| compound | symmetry | system | theory | net magnetization [μB per atom] |
|---|---|---|---|---|
| Ta3FeNi | Cmme | 2 + 2 superlattice | HSE06 hybrid DFT | 0.35 |